solid Fe(C7H9O2)3 (C7H9O2 has SMILES CC(=O)C1=C([O-])CCC1), molecular crystal, space group P21/c, 4 formula units per primitive cell, hypothetical packing copied from the Al analogue / rev-vdW-DF2 / crystal density: 1.492 g/cm³ / lattice parameter along the unique axis: 15.537 angstrom
W(110) with one threefold-site O atom per two top-layer W atoms (2×1 periodicity), surface W atom (bonded to O and 10 W, and to Cl of the adsorbate; 1.2 Å below the adsorbate-free surface's top heavy atom; one of 3 alike) beside the adsorbed product of the step HfCl4 → HfCl3* + Cl*, adsorption density 0.88 nm⁻² / r2SCAN on r2SCAN+rVV10 geometries (remark: the product may have lower forms) / Bader atomic charge q(W) in the electronic ground state: 0.50 e / atoms-in-molecules (AIM) charge on W with the core vacancy present and its charge counted: -0.05 e / initial-state ΔBE(W 4f7/2) range across like atoms (max − min): 0.15 eV
wurtzite AlN in P63mc, Mg-Mg pair (Mg_Al–Mg_Al), charge +1, spin 3/2, about C1 symmetry, nucleus: N with 3 Al at 1.90 to 1.94 Å and 1 Mg at 2.13 Å, 3.46 Å from the atom with the most spin / r2SCAN on HSE06 geometries (remark: in a test radical the isotropic part was over 25% off the all-electron value) / isotropic hyperfine parameter A_iso of ¹⁴N: 10.2 MHz / ¹⁴N anisotropic hyperfine constant b (A∥ = a + 2b): 9.00 MHz
gas-phase dissociative ionization e⁻ + SiEt(NMe2)3 → SiEt(NMe2)2 + NMe2⁺ (rearranged) + 2 e⁻ / r2SCAN-D4//ωB97X-D3(BJ) (remark: not checked against measurements) / 0 K thermochemical threshold energy: 9.75 eV
quartz (SiO2) in P3221, O-Ge pair (O_i–Ge_Si), lowest-energy structure taken separately for each charge / DD-r2SCAN (remark: not checked against measurements) / relaxation volume in charge state -1 with the Fermi level at the valence band maximum: 15.0 Å^3 / relaxation volume at charge -1, Fermi level at the bottom of the conduction band: -5.7 Å^3
amorphous In-Ga-Zn-O (In:Ga:Zn = 2:1:3), Zn atom (bonded to 4 O at 1.92 to 2.06 Å), no defects, quench #3 / DFT-r2SCAN (remark: such values missed their lab check; a learned potential made the glass) / ⁶⁷Zn quadrupolar coupling constant C_Q: 12.7 MHz / η (EFG): 0.51
bare, unpassivated (100) MgO, C atom (in a molecule with no bond to the surface; bonded to 3 H and Si; one of 6 alike) of intact adsorbed SiMe3(NHSiMe3), adsorption density 0.71 nm⁻² / r2SCAN on r2SCAN+rVV10 geometries / Bader atomic charge q(C) in the electronic ground state: -0.68 e / atoms-in-molecules (AIM) charge on C with the core vacancy present and its charge counted: -1.40 e / adsorbate's uptake of Bader electrons in response to core ionisation (overstates the charge transfer): 0.09 / initial-state ΔBE(C 1s) range across like atoms (max − min): 0.08 eV
surface reaction SiCl2(ads) → SiCl(ads) + Cl(ads) on ScSi(010) with mixed Sc/Si termination (c < a < b) / harmonic transition-state theory on r2SCAN+rVV10//rev-vdW-DF2 (remark: the same calculation in rev-vdW-DF2 missed its lab check on barriers; a bond is so stretched that an adsorbate may be little more than its pieces; the saddle is mainly another motion than the bond's breaking) / log10 k_b (s⁻¹ per site, unit coverages) at 300 °C: 0.7